Calculated properties

Within r²SCAN, Ba3Y2O6 [I4/mmm, No. 139] is found to have a volume of 19 Å³ per atom.
Tl2Hg4AlCl9 [P1, No. 1] was studied in HSEsol, of the electrons alone, at long wavelengths, where its birefringence equals 0.211 and its refractive index equals 1.858.
Within r²SCAN, YCo2In [Fm-3m, No. 225] is found to have a volume of 18 Å³ per atom.
Cu2AgSnP7 [P21, No. 4] was studied in r²SCAN's bands fitted to HSE06's (with spin-orbit coupling), where its band gap of the bands used, in HSE06 with spin-orbit coupling equals 1.17 eV.
Within a learned potential, quasi-harmonic to first order, on a structure that the potential relaxed and DFT didn't, Ba4Re6O19 [I23] is found to have a thermal expansion along c at 300 K by a learned potential of 5.6 10⁻⁶/K.
Ga3BN4 [Cm, No. 8] was studied in r²SCAN, where its computed Kane energy of the transition across the least direct gap equals 2.93 eV.
Within r²SCAN+rVV10, Ga2OSe2 [Cmc21] is found to have a computed band gap of 2.6 eV.
Within r²SCAN+rVV10, HgZnTe2(102) [I-42d, No. 122] is found to have a surface energy of 0.3 J/m².
Within r²SCAN, ScHfN2 [I41/amd, No. 141] is found to have a shear modulus of 190 GPa and a Young's modulus of 454 GPa.
Within r²SCAN+rVV10, Be2PoTe [P-4m2, No. 115] is found to have a shear modulus of 39 GPa and a Young's modulus of 95 GPa.
Within r²SCAN, manganese aluminum germanide [Imm2, No. 44] is found to have a bulk modulus of 82 GPa.
Within Boltzmann transport at a constant relaxation time (r²SCAN's bands fitted to HSE06's, with spin-orbit coupling), La2Sc2O5 [Imma] is found to have a peak power factor with electrons at 300 K for 10 fs of 8.4 μW/(cm K²), a peak power factor with electrons at 300 K for 10 fs along the best axis of 17.9 μW/(cm K²), a peak power factor with holes at 300 K for 10 fs of 6.6 μW/(cm K²), a peak power factor with holes at 300 K for 10 fs along the best axis of 16.1 μW/(cm K²), a Seebeck coefficient without doping at 300 K of 36 μV/K and a conductivity mass with 10²⁰ electrons per cm³ at 300 K of 0.49 mₑ.